Computed values

tetragonal MgLaZnIn2 in I-4m2, No. 119 was studied in HISS+SOC, where its DOS near E_F (about ±0.2 eV) equals 0.219 states/eV per atom.
Within LAK, orthorhombic Ta2PtPd in Cmmm, No. 65 is found to have a DOS near E_F (about ±0.2 eV) of 0.612 states/eV per atom and a ⟨v_F⟩ of 5.515 10⁵ m/s.